First-principles data

- Ce-doped m-Hf0.5Zr0.5O2 (P21/c), 6.25 cat% Ce, Hf15Zr15Ce2O64 SQS supercell, one configuration, matched to the polar phase's (001) plane at +3% biaxial strain, own lowest-energy orientation: r²SCAN+rVV10 (remark: not checked against measurements) tr(ε^S)/3 (static, relative) 19.8, static permittivity normal to the film at fixed strain, with its long axis in the film's plane and its twofold axis in the film's plane 21.8, ε_∞ (mean) 4.83, smallest principal static relative permittivity, strain-clamped 16.9, intermediate principal value of the clamped static dielectric tensor 20.6, largest principal static dielectric constant at fixed strain 21.9